formula; symmetry; case; theory; remark; result
monoclinic gallium(III) oxide; -; Ge_Ga-Fe_Ga, charge 0, spin 2, on the Ga site with 4 O at a mean 1.84 Å and the Ga site with 6 O at a mean 2.00 Å, about C1 symmetry, nucleus: O with 1 Ge at 1.73 Å, 1 Ga at 1.97 Å and 1 Fe at 2.13 Å, 2.13 Å from the atom with the most spin; hybrid DFT (HSE06); -; "¹⁷O A-tensor eigenvalue of smallest magnitude -9.59 MHz; ¹⁷O A-tensor eigenvalue of intermediate magnitude -10.7 MHz; oxygen-17 hyperfine interaction tensor eigenvalue farthest from zero -14.8 MHz; core-polarisation term of the isotropic ¹⁷O HFCC 0.85 MHz"
hydroxylated α-Al2O3(0001) (15.3 bridging OH/nm²); -; band of the antisymmetric Mo-F stretch of F bonded to Mo (3 modes per cell) at the reacting site before the step O-MoF5* + H2O → O-MoF4(OH)* + HF (earlier: MoF6 binds at O-H and loses F as HF), computational cell 1.4 nm² in area; DFT (PBEsol); "not checked against measurements; less sure, as it couples to atoms that were held; rough, from few k-points"; in-plane IR intensity per cell (x + y) 530 km/mol
ZnF2(110) facet; -; reaction Zn(OiPr)* + F* → Zn vacancy + ZnF(OiPr)(g) at a top Zn atom (originally bonded to 5 F), periodic surface cell, 1.65 nm² in area; HSE06-D3(BJ)//r2SCAN+rVV10; not checked against measurements; etch product desorption energy 4.13 eV
N5Ta4; I4/m; Zn_Ta; DFT (r2SCAN); -; "Bader charge on Zn 1.25 e; atomic magnetic moment of zinc 0 Bohr magnetons; V_rel 0.3 Å³; shortest Zn-N interatomic distance 2.12 Å"
(101)-oriented alpha-cristobalite SiO2 with a silanol number of 4.9 OH/nm2 (all single silanols); -; "reaction O-Si(SiCl3)(OH)2* + H2O → O-Si(OH)3* + SiHCl3 (co-reactant's ligand exchange; following O-H* + Si2Cl6 → O-Si(SiCl3)Cl2* + HCl and then O-Si(SiCl3)Cl2* + H2O → O-Si(SiCl3)Cl(OH)* + HCl and then O-Si(SiCl3)Cl(OH)* + H2O → O-Si(SiCl3)(OH)2* + HCl; the grafted Si is bonded to one O of the surface; SiCl3 = trichlorosilyl), simulation box cross-sectional area: 1.63 nm2"; transition-state theory on HSE06-D3(BJ)//r2SCAN+rVV10 with a CCSD(T) cluster correction; "r2SCAN+rVV10 missed its lab check on barriers; a higher saddle may lie on the way"; "log10(r/s⁻¹) per free site from the gas at 1 Torr and 100 °C -6.6; log10(r/s⁻¹) per free site from the gas at 1 Torr and 200 °C -5.0; log10(r/s⁻¹) per free site from the gas at 1 Torr and 300 °C -3.9; log10(r/s⁻¹) per free site from the gas at 1 Torr and 400 °C -3.2; lg(k/s⁻¹) for passage over the barrier from the adsorbed state at 100 °C -5.6; lg(k/s⁻¹) for passage over the barrier from the adsorbed state at 200 °C -2.0"
adsorbate-free Ir (111) facet; -; "C atom (in C2H5; bonded to 2 H and C, and to Ir of the surface; one of 2 alike) of reacted GaEt3 (split into C2H5Ga (on Ir) and 2 × C2H5 (on Ir)), adsorption density 0.98 nm⁻²"; r2SCAN+rVV10; other products may be lower; "d_C-H 1.09 Å; r(C-C) 1.51 Å; bond length between adsorbate C and surface Ir 2.12 Å; height along the surface normal, measured from the adsorbate-free slab's topmost heavy atom 2.3 Å"
fluorine-terminated m-HfO2(-111) with a F surface density of 18.3 nm⁻²; -; "reaction Hf(THF)* + 4 F* → Hf vacancy + HfF4(THF)(g) at a top Hf atom (originally bonded to 6 F; already out on the surface, 6.3 Å from its lattice site), rebuilt surface geometry, in-plane cell area 1.31 nm²"; RPBE//r2SCAN+rVV10; "not checked against measurements; a state may be metastable; the surface has many rebuilt forms, and lower ones may exist; the surface is metastable, as it has a lower form"; etch product desorption energy 0.36 eV
SH/H-terminated Ge(100)-(2×1) (one of each per dimer, all SH on the same side of the dimer row); -; band of the S-H stretch of weakly hydrogen-bonded SH bonded to Ge (3 modes per cell), computational cell 1.3 nm² in area; rev-vdW-DF2; -; intensity-weighted band center in the harmonic approximation 2477 cm⁻¹
monoclinic zirconium dioxide; -; Ge_Zr-F_O, lowest-energy configuration for each charge state; hybrid DFT (HSE06); not checked against measurements; "lowest eigenvalue of the elastic dipole tensor in charge state -1, with the Fermi level at the VBM (positive for lattice expansion) 5.2 eV; second-largest principal value of the elastic dipole tensor P_ij at q = -1 with the Fermi level at the valence band edge (positive sign for expansion) 9.4 eV; largest elastic dipole eigenvalue at charge -1, Fermi energy at the valence-band maximum (positive if the lattice expands) 12.8 eV"
4H-SiC; P63mc; Be on C's site, 4H polytype, charge +1, spin 3/2, on the quasi-cubic site of C, about C3v symmetry, nucleus: C with 4 Si at 1.87 to 1.89 Å, 3.12 Å from the atom with the most spin, mean of 6 alike; hybrid DFT (HSE06); this charge is never the stable one; "¹³C hyperfine tensor eigenvalue with the smallest absolute value 2.99 MHz; intermediate-magnitude principal value of the ¹³C hyperfine tensor 3.58 MHz; largest-magnitude principal value of the ¹³C hyperfine tensor 10.5 MHz; core-polarization contribution to the ¹³C isotropic hyperfine coupling constant -2.64 MHz"
amorphous In-Ga oxide (In:Ga = 1:2); -; "Ga atom (bonded to 6 O; 3.94 Å from the defect) at interstitial H (charge +1; as a hydroxyl; nearest metals Ga at 2.6 Å, Ga at 2.6 Å, Ga at 2.7 Å, Ga at 3.1 Å and In at 3.3 Å)"; LAK on r2SCAN geometries; "such values missed their lab check; a learned potential made the glass; includes a lasting rearrangement of the glass"; ⁷¹Ga quadrupole coupling constant (C_Q) 8.5 MHz
zinc-blende InP; F-43m; O on P's site next to O on P's site, charge +1, spin 1/2, about Cs symmetry, nucleus: P with 4 In at 2.56 Å, 6.53 Å from the atom with the most spin, mean of 2 alike; DD-PBE0 on HSE06 geometries; this charge is never the stable one; spin-up minus spin-down electron count in the atom's Voronoi cell 0.012 electrons
gallium antimonide; F-43m; O_i at the 30° Sb-core Shockley partial, Burgers vector 1/6⟨112⟩, line along ⟨110⟩, glide plane (111), core structure: glide set, with its core atoms paired along the line, one defect per 17.3 Å of line; dielectric-dependent r2SCAN hybrid on r2SCAN geometries; "the same calculation in r2SCAN missed its lab check in Si; an electronic state is unsure"; E_b to the dislocation (q = 0, E_b > 0 attractive) 0.62 eV
inward transport of atomic hydrogen at the PtSi (011) facet terminated by silicon; -; axes b < a < c, the most weakly bound atom of an adsorbed layer of 10.1 H atoms/nm² (8 per cell), with the others left on the surface, from its most stable site up to 2.37 Å deep to that 2.37 to 4.73 Å deep, no tunneling; r2SCAN+rVV10 + harmonic transition-state theory on rescaled rev-vdW-DF2 geometries and vibrations; not checked against measurements; "base-10 logarithm of the rate constant in s⁻¹ at 200 °C 7.9; base-10 logarithm of the rate constant in s⁻¹ at 300 °C 8.8; base-10 logarithm of the rate constant in s⁻¹ at 400 °C 9.4"
elementary step Si3H8* → SiH3SiHSiH3* + H* on TaSi2(10-12) (Si termination) with CH3 pre-adsorbed at 7.9 per nm²; -; slab area 1.53 × 10⁻¹⁴ cm² per cell; harmonic transition-state theory on optB88-vdW//rev-vdW-DF2; "the same calculation in rev-vdW-DF2 missed its lab check on clean surfaces' barriers; the layer has a lower arrangement that the search missed; the saddle has no imaginary mode on a rigid slab; the surface itself rearranges; counts from the reactant's rearranged layer; the top may be too high, as its layer is in a higher form than the reactant's; any barrier to entering the layer is left out; the saddle is mainly another motion than the bond's breaking; further bonds break past the saddle"; log10 of the reactive sticking coefficient at 300 °C, neglecting site blocking by the layer -19.1
V_As near the interface of coherently strained Al0.25Ga0.75As on GaAs(001); -; 3.5-Å depth into GaAs relative to interface 1, bonded to 4 Ga atoms; hybrid DFT (HSE06); "one site in one model; a metastable level; this method missed its lab check"; "energy of the +1/0 transition level relative to the valence-band edge of Al0.25Ga0.75As 0.89 eV; trap level (+1/0) below E_C of Al0.25Ga0.75As 0.68 eV; energy of the 0/-1 transition level relative to the valence-band edge of GaAs 0.60 eV; trap level (0/-1) below E_C of GaAs 0.65 eV; energy of the 0/-1 transition level relative to the valence-band edge of Al0.25Ga0.75As 0.74 eV; trap level (0/-1) below E_C of Al0.25Ga0.75As 0.83 eV"
isolated slab with 6 metal-atom layers built from bulk P21/c HfO2 in the (-111) orientation; -; with 2 H2O taken up on each face, doped with 1 Ti for Hf per 44 Å² cell, dopants in the second cation layer; r2SCAN on r2SCAN+rVV10 geometries; the same calculation in r2SCAN+rVV10 missed its lab check; energy change on moving Ti from the slab centre to this site (negative if favourable) -0.003 eV per Ti
Pbcn GeO2 (001) slab model (α-PbO2 prototype, 6 cation layers, no substrate); -; indexed using lattice parameters 4.3, 5.3 and 4.8 Å, 2×1 simulation cell, 2 H2O per 46 Å² added to each of the two surfaces; one-shot HSE06 on r2SCAN+rVV10 orbitals and geometries; "not checked against measurements; sensitive to the arrangement of H"; IE shift vs. bare film (from bulk E_v, avg. of both faces) -1.46 eV
S diffusion along the coincidence interface of Ir(111) with N-terminated wurtzite AlN(000-1); -; commensurate 4:3 interface supercell, rotated 30°, AlN strained 1%/1%; DFT (r2SCAN); "this method missed its lab check; an idealized interface"; "relative energy of substitutional S, referenced to the most stable S state there 0.45 eV; relative energy of the S interstitial or interstitialcy, referenced to the most stable S state there 0.00 eV"
amorphous mixed oxide of indium, gallium and zinc in the atomic proportions 3:2:1; -; O atom (bonded to 4 In at 2.14 to 2.33 Å), sample 7, generated by quenching, no defect introduced; LAK on r2SCAN geometries; "such values missed their lab check; a learned potential made the glass"; C_Q(¹⁷O) 2.12 MHz
W-site Pt in amorphous W2C; -; averaged over sites; DFT (r2SCAN); "not checked against measurements; a learned potential made the glass"; substitutional defect formation energy (bulk Pt and bulk W reservoirs) 0.34 eV
amorphous mixed oxide of indium, gallium and zinc in the atomic proportions 1:2:1; -; In atom (bonded to 6 O at 2.12 to 2.61 Å), sample 7, generated by quenching, no defect introduced; LAK on r2SCAN geometries; "such values missed their lab check, which had only other elements; a learned potential made the glass"; ¹¹⁵In C_Q 308 MHz
β-Si3N4(0001) with Cl and NH coverages of 6.0 and 6.0 nm⁻²; -; recoil ejection of N from the surface, N bonded to 3 Si atoms of the slab and 1.73 Å lower than the highest atom, initial velocity along the outward normal, 1.50 nm² supercell, T = 0 K; r2SCAN molecular dynamics; not checked against measurements; "critical recoil energy 13.5 eV; E_th(recoil)/E_removal(frozen atoms) 1.23"
the first transition state in the aqueous cleavage of the Si-O bond of Si(CH2OH)(OH)2-OSiH3 (a cluster model of a low-k film or a silane's monolayer) by water (helped by H3PO4); -; "3 further explicit waters, etchant at 1 mol/L, associative path; at this point: Si-O forms and H transfer"; B3LYP-D4/C-PCM; a structure keeps a stray imaginary mode; "Si(central)–O(leaving) bond length 1.790 Å; modulus of the imaginary frequency ω_i 288 cm⁻¹; d(Si–O) of the forming bond 1.841 Å; forming bond–leaving group bond angle 177 °"